KPOF5 (P-1, triclinic)
functional: DFT-HSE06
calculated band gap Eg: 6.72 eV

Bi6CdTe4 (P-3m1, trigonal)
functional: r²SCAN+rVV10
E_f: -0.19 eV/atom

Zn3BeAl8O16 (P-4m2, tetragonal)
functional: DFT-r2SCAN
net spin moment: 0.00 μ_B/atom

Ga2OCl4 (P-1)
functional: r²SCAN+rVV10
net spin moment: 0.00 μ_B/atom

Fe4Co3 (I4/mmm, tetragonal)
functional: DFT-r2SCAN
max. atomic moment: 3.07 μB
magnetic polarization J: 2.48 T
spin polarization ratio at the Fermi energy (absolute value): 26 %
E(lowest non-FM order) − E(FM): 129 meV per magnetic atom

Ti4PdB6 (P-6m2, hexagonal)
functional: DFT-r2SCAN
r2SCAN resistivity of a square wire of width 8 nm at 300 K: 60.2 μΩ·cm

Fe2O(PO4) (C2/c, monoclinic)
functional: r²SCAN+U
mean free path at which the normalized cumulative κph reaches 0.5 at 300 K in r²SCAN+U BTE calculations: 9.7 nm
4-phonon to total scattering rate ratio τ_4ph⁻¹/τ_tot⁻¹ for heat-carrying modes (phonon BTE, r2SCAN+U, 300 K): 15.3 %

Be10O7N2 (R3m), temperature: 300, grain: 20
functional: DFT-r2SCAN
κL along the highest-κ direction at 300 K (r2SCAN, BTE): 140.99 W/(m K)
isotropic average of the lattice thermal conductivity tensor at 300 K without isotopic disorder (phonon Boltzmann equation, r2SCAN meta-GGA): 114.50 W/(m K)
four-phonon contribution to the total scattering rate of heat-carrying phonons at 300 K (BTE, r2SCAN): 3.9 %
thermal-conductivity-weighted median phonon mean free path at 300 K from r2SCAN BTE calculations: 52.7 nm
κL along a at 300 K (BTE, r2SCAN): 140.99 W/(m K)
phonon thermal conductivity along b at 300 K from r²SCAN Boltzmann transport calculations: 140.99 W/(m K)